DFT results

Crystal  Space group  Case  Functional  Remark  Result
2H-WSe2  P63/mmc  P on W's site, with the pure elements as reservoirs  r²SCAN+rVV10 with HSE06 band edges  not checked against measurements  defect formation energy E^f for a mid-gap Fermi level 4.08 eV; energetically most favorable charge state, Fermi level halfway between VBM and CBM -1 e
the (31-41) twin boundary in hcp Os  -  -  LAK + Landauer transport  the same calculation in r2SCAN missed its lab check  specific resistance (resistance × area) 1.79 fΩ m²; mean electron reflection probability 67.1 %; conductance per area from the Landauer formula 0.3758 ×10¹⁵ S/m²